Simulation summary

crystal & symmetry & system & functional & remark & formation energy [eV] \\
\hline
Nb$_2$Ti$_2$HfN$_5$ & C2/m & neutral $\mathrm{Hf_{Nb}}$, 30-atom cell, from the pure elements & DFT (PBEsol) & doubtful & -1.48 \\
Ca4In2N & I41/amd & neutral In vacancy, 28-atom cell, from the pure elements & DFT (LDA) & doubtful: it includes the strain energy of another functional's geometry & 2.37 \\
NbTaSe$_2$Te$_2$ & P$\bar{6}$m2 & neutral $\mathrm{V_{Te}}$, 24-atom cell, from the pure elements & PET-OMat-S (machine-learned potential) & doubtful: it includes the strain energy of another functional's geometry & 1.78 \\
W$_2$Se$_3$Te & P3m1 & neutral $\mathrm{V_{Se}}$ (site 3 of 3), 24-atom cell, from the pure elements & r²SCAN+rVV10 & doubtful: it includes the strain energy of another functional's geometry & 3.63 \\